First-principles data

## rhombohedral Y2InN (R-3m)
DFT (r2SCAN) results
cell parameter a: 3.537 Å
lattice parameter c: 23.41 Å
ρ_calc: 6.023 g/cm^3
average distance from each atom to its closest neighbor: 2.650 Å

## tetragonal Sb3Se2 (I4/mmm)
vdW-DF-cx results
DOS within ~0.2 eV of EF: 0.574 states/eV per atom

## tetragonal IrNiSn4 (P4/mmm), on the lattice of CoNiSn4
r2SCAN+rVV10 results
DOS within ~0.2 eV of EF: 0.243 states/eV per atom

## rhombohedral Mg2YBiO6 (R3)
DFT (PBEsol) results
calculated Eg: 1.82 eV